Cr adatom on a free-standing GaSe monolayer containing a single top-layer Se vacancy by r2SCAN+rVV10 (remark: this method missed its lab check; the highest hop lies on one face, not in the crossing) => energy relative to the free atom (at the transition state for passing through) -0.99 eV, energy relative to bulk Cr (at the transition state for passing through) 2.76 eV, energy relative to an adatom on the pristine sheet (at the transition state for passing through) -0.11 eV
one Mo atom on a free-standing octahedral (1T) PtS2 monolayer missing one S atom from the upper face and a nearest S atom from the lower face by rev-vdW-DF2 on r2SCAN+rVV10 geometries (remark: the same calculation in r2SCAN+rVV10 missed its lab check; includes a lasting relaxation of the sheet; the empty opening is metastable) => energy relative to the free atom (at the transition state for passing through) -3.91 eV, energy relative to an adatom on the pristine sheet (at the transition state for passing through) -1.13 eV
individual Ir atom on free-standing graphene with a pore-6 defect (six atoms of one ring removed) and 6 O substitutionals on the rim sites by RPBE on r2SCAN+rVV10 geometries (remark: the same calculation in r2SCAN+rVV10 missed its lab check) => energy relative to the free atom (at the transition state for passing through) 0.69 eV, energy relative to an adatom on the pristine sheet (at the transition state for passing through) 1.34 eV
one Au atom on suspended single-layer 1H-WS2 containing one W vacancy by HSE06+rVV10 on r2SCAN+rVV10 geometries (remark: the same calculation in r2SCAN+rVV10 missed its lab check; may not be converged) => energy relative to the free atom (at the transition state for passing through) -3.75 eV, energy relative to an adatom on the pristine sheet (at the transition state for passing through) -3.02 eV
one Sn atom on defect-free freestanding single-layer 1T-SnS2 by rev-vdW-DF2 on r2SCAN+rVV10 geometries (remark: the same calculation in r2SCAN+rVV10 missed its lab check; may not be converged; the highest hop lies on one face, not in the crossing) => energy relative to the free atom (at the transition state for passing through) -0.97 eV
one Mg atom on a free-standing graphene membrane with a F-terminated nanopore made by removing one six-membered ring, with 6 rim atoms bearing one F each by HSE06+rVV10 on r2SCAN+rVV10 geometries (remark: the same calculation in r2SCAN+rVV10 missed its lab check) => energy relative to the free atom (at the transition state for passing through) 0.35 eV, energy relative to an adatom on the pristine sheet (at the transition state for passing through) 0.52 eV
one Au atom on defect-free freestanding single-layer GaSe by RPBE on r2SCAN+rVV10 geometries (remark: the same calculation in r2SCAN+rVV10 missed its lab check; may not be converged) => energy relative to the free atom (at the transition state for passing through) 0.85 eV
one Al atom on free-standing monolayer h-BN with a single B vacancy, at 2% biaxial tension by rev-vdW-DF2 on r2SCAN+rVV10 geometries (remark: the same calculation in r2SCAN+rVV10 missed its lab check; the saddle is unconfirmed) => energy relative to the free atom (at the transition state for passing through) -11.04 eV, energy relative to an adatom on the pristine sheet (at the transition state for passing through) -10.70 eV
isolated Ru atom on suspended defect-free graphene, strained 2% biaxially in tension by rev-vdW-DF2 on r2SCAN+rVV10 geometries (remark: the same calculation in r2SCAN+rVV10 missed its lab check; the saddle is unconfirmed) => energy relative to the free atom (at the transition state for passing through) 4.93 eV
1T-PtSe2 monolayer, free-standing, with one top-side Se point vacancy and one Ru atom by rev-vdW-DF2 on r2SCAN+rVV10 geometries (remark: the same calculation in r2SCAN+rVV10 missed its lab check; the top is a crossing of two electronic states) => energy relative to the free atom (at the transition state for passing through) -2.66 eV, energy relative to an adatom on the pristine sheet (at the transition state for passing through) 0.86 eV
single Mo atom on free-standing ML 1H-WSe2 with an in-plane Se divacancy, both vacancies in the top face at adjacent sites by r2SCAN+rVV10 (remark: this method missed its lab check; the top is a crossing of two electronic states) => energy relative to the free atom (at the transition state for passing through) -0.60 eV, energy relative to bulk Mo (at the transition state for passing through) 5.39 eV, energy relative to an adatom on the pristine sheet (at the transition state for passing through) 0.12 eV
one Zn atom on defect-free freestanding single-layer 1T-HfS2 by rev-vdW-DF2 on r2SCAN+rVV10 geometries (remark: the same calculation in r2SCAN+rVV10 missed its lab check; may not be converged) => energy relative to the free atom (at the transition state for passing through) 3.27 eV
one Ti atom on suspended single-layer 1H-MoTe2 containing one Mo vacancy by HSE06+rVV10 on r2SCAN+rVV10 geometries (remark: the same calculation in r2SCAN+rVV10 missed its lab check; the top is a crossing of two electronic states) => energy relative to the free atom (at the transition state for passing through) -3.83 eV, energy relative to an adatom on the pristine sheet (at the transition state for passing through) -2.00 eV
one Ti atom on free-standing monolayer graphene with a single C vacancy at 4% biaxial stretching by RPBE on r2SCAN+rVV10 geometries (remark: the same calculation in r2SCAN+rVV10 missed its lab check; the saddle is unconfirmed) => energy relative to the free atom (at the transition state for passing through) -5.47 eV, energy relative to an adatom on the pristine sheet (at the transition state for passing through) -3.88 eV
single Sb atom on freestanding pristine hexagonal bilayer SiO2 by RPBE on r2SCAN+rVV10 geometries (remark: the same calculation in r2SCAN+rVV10 missed its lab check; the top is a crossing of two electronic states) => energy relative to the free atom (at the transition state for passing through) 3.60 eV
one Sn atom on free-standing pristine monolayer 1H-MoTe2 by r2SCAN+rVV10 (remark: this method missed its lab check; the top is a crossing of two electronic states) => energy relative to the free atom (at the transition state for passing through) 1.16 eV, energy relative to bulk Sn (at the transition state for passing through) 4.55 eV